DFT results

amorphous InGaZnO4 (cooled at 270 K/ps), In atom (bonded to 6 O; 3.98 Å from the defect) at interstitial H (charge -1; as H on metal; nearest metals Zn at 1.6 Å, Zn at 2.0 Å, In at 2.7 Å, Ga at 2.8 Å and Zn at 3.1 Å) / r²SCAN (remark: such values missed their lab check, which had only other elements; a learned potential made the glass; usually not the lowest form at this charge; includes a lasting rearrangement of the glass) / QCC C_Q for In-115: -149 MHz / EFG asymmetry parameter η: 0.31